Calculated properties

Q: What does PET-MAD-S 1.6 (machine-learned potential) give for the (11-20) surface of Ti4AlSiN2 (P-6m2) (5.9 Å film)?
A: The surface energy is 2.35 J/m².

Q: What does rev-vdW-DF2 give for the (010) surface of GaAl4P2Sb3 (Cm) (6.2 Å film) (remark: doubtful: it includes the strain energy of another functional's geometry)?
A: The surface energy is 0.77 J/m².

Task: estimate the DFT (r2SCAN) result for the (001) surface of rutile-type SiO2 (9.4 Å film).
Answer: surface energy 2.95 J/m²
Experimentally, SiO2 (amorphous) has a mean surface energy of 0.26 J/m² (296 K, total surface energy, anhydrous, heat of solution).

Task: estimate the DFT-PBEsol result for the (010) surface of Ca-Cd-Bi compound Ca2CdBi2 (Cmc2_1) (17.5 Å film).
Answer: surface energy 0.57 J/m²

Q: What does DFT (r2SCAN) give for the (100) surface of Ca-Sc-Pd compound CaSc2Pd2 (P4/mbm) (3.9 Å film)?
A: The surface energy is 1.23 J/m².

Task: estimate the DFT-PBEsol result for the (110) surface of MgYCu2 (Fm-3m) (4.6 Å film).
Answer: surface energy 1.18 J/m²

Q: What does PET-OMat-S (machine-learned potential) give for the (11-20) surface of Ta-Mo compound Ta7Mo (R-3m) (9.2 Å film)?
A: The surface energy is 2.28 J/m².

Task: estimate the optB88-vdW result for the (001) surface of barium silicide (Ba2Si) (Pnma) (14.9 Å film) (remark: doubtful: it includes the strain energy of another functional's geometry).
Answer: surface energy 0.51 J/m²

Task: estimate the hybrid DFT (HSE06) result for the (100) surface of YTaO4 (Pmn21) (5.3 Å film).
Answer: surface energy 1.05 J/m²

Q: What does r2SCAN+SOC give for the (110) surface of Pt-Au compound Pt2Au (I4/mmm) (7.9 Å film) (remark: doubtful: it includes the strain energy of another functional's geometry)?
A: The surface energy is 1.75 J/m².

Q: What does DFT-PBEsol give for the (010) surface of SnGe2Se2Te (Cmc2_1) (9.1 Å film)?
A: The surface energy is 0.12 J/m².

Q: What does vdW-DF3-opt2 give for the (100) surface of MgPb2SSe2 (Imm2) (6.1 Å film) (remark: doubtful: it includes the strain energy of another functional's geometry)?
A: The surface energy is 0.81 J/m².

Task: estimate the PBEsol+D3(BJ) result for the (001) surface of Se (Cmcm) (11.3 Å film) (remark: doubtful: it includes the strain energy of another functional's geometry).
Answer: surface energy 0.55 J/m²
Experiment gives Se (P3121) a mean surface energy of 0.291 J/m² (sessile drop).

Q: What does PBEsol+D3(BJ) give for the (11-20) surface of ordered Na0.5Li0.5BeP (P-3m1) (9.1 Å film) (remark: doubtful: it includes the strain energy of another functional's geometry)?
A: The surface energy is 1.19 J/m².

Q: What does DFT (r2SCAN) give for the (001) surface of Ni-Cu compound NiCu (I4_1/amd) (15.7 Å film) (remark: doubtful)?
A: The surface energy is 2.08 J/m².

Q: What does hybrid DFT (HSE06) give for the (11-20) surface of Pd2AsTe (P-6m2) (6.0 Å film) (remark: doubtful: it includes the strain energy of another functional's geometry)?
A: The surface energy is 0.52 J/m².

Task: estimate the DFT-PBEsol result for the (010) surface of Ba6PtS5 (C2/m) (20.1 Å film).
Answer: surface energy 0.72 J/m²

Task: estimate the hybrid DFT (HSE06) result for the (110) surface of V-W-Mn compound V4W3Mn (P4/mmm) (4.2 Å film) (remark: doubtful: it includes the strain energy of another functional's geometry).
Answer: surface energy 3.35 J/m²

Q: What does DFT (r2SCAN) give for the (110) surface of TiV2Ru (F-43m) (8.5 Å film)?
A: The surface energy is 2.60 J/m².

Q: What does DFT (r2SCAN) give for the (100) surface of V5Mo (C2/m) (11.0 Å film)?
A: The surface energy is 3.00 J/m².

Task: estimate the optB88-vdW result for the (010) surface of scandium tungsten nitride (ScWN3) (P2_1/m) (6.9 Å film) (remark: doubtful: it includes the strain energy of another functional's geometry).
Answer: surface energy 1.51 J/m²

Task: estimate the DFT-PBEsol result for the (110) surface of Ti3SiO (Cmcm) (9.0 Å film).
Answer: surface energy 2.31 J/m²

Q: What does vdW-DF-cx give for the (010) surface of Ba3LaO4 (C2/m) (9.4 Å film) (remark: doubtful: it includes the strain energy of another functional's geometry)?
A: The surface energy is 1.22 J/m².

Q: What does r2SCAN+rVV10 give for the (100) surface of Ca-Pt-Zn-Al compound CaPtZnAl2 (I4mm) (12.4 Å film)?
A: The surface energy is 1.41 J/m².